Calculated properties

formula; system; method; remark; result
a-In-Ga-Zn-O (In:Ga:Zn = 1:4:1) containing an O_i defect; at a site where it rests at charge 0 as a peroxide ion, with O bonded to Ga at 1.84 Å, Zn at 2.04 Å, and O bonded to In at 2.22 Å, Ga at 2.28 Å; HISS; "a learned potential made the glass; not checked against measurements, and a related check on crystals missed; a single hole may be bound too weakly; one site in one model; includes a lasting rearrangement of the glass; a lower form of another sort isn't counted"; "transition level ε(0/1-) measured down from the CBM 1.23 eV; transition level ε(1-/2-) measured down from the CBM 2.73 eV; transition level ε(0/1-) measured from the VBM 2.47 eV; transition level ε(1-/2-) measured from the VBM 0.97 eV"
interstitial H in amorphous In-Zn-O with an In/Zn atomic ratio of 2/1; number of atoms: 168, sample index: 4; DFT (r2SCAN); "a learned potential made the glass; not checked against measurements; the RPA puts such levels lower in energy"; energy below the CB edge at which the formation energies of the most stable +1 site and the most stable -1 site cross (hydride only for charge -1) -1.29 eV
fluorine substituting for oxygen in amorphous indium gallium zinc oxide (In:Ga:Zn = 1:2:1); mean value over the sites; DFT (r2SCAN); "a learned potential made the glass; not checked against measurements; some of its traps are shallow in r2SCAN, and may ionise in a larger cell"; transition level ε(1+/1-) measured down from the CBM -0.73 eV
an interstitial O2 molecule in amorphous In-Zn oxide (In:Zn = 5:1); at a site beside a void where it rests at charge 0 as a triplet O2 molecule, with O bonded to no metal, and O bonded to no metal; hybrid DFT (HSE06); "a learned potential made the glass; not checked against measurements, and a related check on crystals missed; one site in one model; includes a lasting rearrangement of the glass"; "transition level ε(0/1-) measured down from the CBM 0.51 eV; transition level ε(1-/2-) measured down from the CBM 0.42 eV"
N on O's site in amorphous Ga-Zn oxide (Ga:Zn = 1:2); at an O site originally bonded to Ga at 1.82 Å, Zn at 1.92 Å, Zn at 1.99 Å; DD-PBE0; "a learned potential made the glass; not checked against measurements, and a related check on crystals missed; one site in one model"; "transition level ε(1+/1-) measured down from the CBM 1.84 eV; transition level ε(1+/1-) measured from the VBM 2.14 eV"
an O vacancy in amorphous In-Ga-Zn oxide (In:Ga:Zn = 4:2:3); 168-atom sample no. 4; HISS; "a learned potential made the glass; not checked against measurements"; EC − ε(+2/0) with each charge state at its lowest-energy site 0.01 eV
O vacancy in amorphous In–Ga–Zn–O with a cation ratio In:Ga:Zn of 3:2:1; number of atoms: 174, sample index: 3; hybrid DFT (HSE06); "a learned potential made the glass; not checked against measurements; the RPA puts such levels lower in energy"; EC − ε(+2/0) with each charge state at its lowest-energy site -0.39 eV
N on O's site in amorphous In-Ga-Zn oxide (In:Ga:Zn = 1:1:2); at an O site originally bonded to Ga at 1.84 Å, Ga at 1.88 Å, Zn at 1.97 Å; HISS; "a learned potential made the glass; not checked against measurements, and a related check on crystals missed; a single hole may be bound too weakly; one site in one model"; "transition level ε(0/1-) measured down from the CBM 0.90 eV; transition level ε(0/1-) measured from the VBM 2.52 eV"
self-trapped hole center in the peroxide configuration (q = +2) in amorphous In-Ga-Zn oxide (2:3:1 cation ratio); on atoms within a few Å of an O site at the VBM, initially bonded to Zn (1.92 Å), Zn (1.94 Å) and In (2.02 Å); DD-PBE0; "a learned potential made the glass; not checked against measurements, and a related check on crystals missed; one site in one model"; "transition level ε(2+/0) measured down from the CBM 2.36 eV; transition level ε(2+/0) measured from the VBM 1.48 eV"
substitutional N at the O site in amorphous InGaZnO4 quenched at 3 K/ps; O site, original bond lengths 1.82 Å (Ga), 1.91 Å (Zn), 2.07 Å (In); DD-PBE0; "a learned potential made the glass; not checked against measurements, and a related check on crystals missed; a single hole may be bound too weakly; one site in one model"; "transition level ε(1+/0) measured down from the CBM 1.40 eV; transition level ε(0/1-) measured down from the CBM 0.66 eV; transition level ε(1+/0) measured from the VBM 2.11 eV; transition level ε(0/1-) measured from the VBM 2.85 eV"
molecular O2 at an interstitial site in a-In-Zn-O (In:Zn atomic ratio 1:2); at a site beside a void where it rests at charge 0 as a triplet O2 molecule, with O bonded to In at 2.52 Å, In at 2.55 Å, and O bonded to Zn at 2.49 Å; hybrid DFT (HSE06); "a learned potential made the glass; not checked against measurements, and a related check on crystals missed; one site in one model; includes a lasting rearrangement of the glass"; "transition level ε(0/2-) measured down from the CBM 0.74 eV; transition level ε(1-/2-) measured down from the CBM 0.71 eV"
fluorine substituting for oxygen in amorphous indium gallium zinc oxide (In:Ga:Zn = 2:1:2); threefold O site in the pristine host, with Zn at 1.97 Å and In at 2.04 and 2.09 Å; hybrid DFT (HSE06); "a learned potential made the glass; not checked against measurements; one site in one model"; transition level ε(1+/1-) measured down from the CBM -1.47 eV